First-principles data

1. initially bare MgO(100), after replacing 8.5 O per nm² by 2 F each, 1.41 nm² cell: r2SCAN+rVV10 (remark: a rebuilt layer, which a real surface needn't reach; from a provisional projection) mean ICOHP for F-Mg pairs where the added F binds to 4 Mg -1.02 eV, ⟨ICOBI⟩(F–Mg), added F, CN_Mg = 4 0.08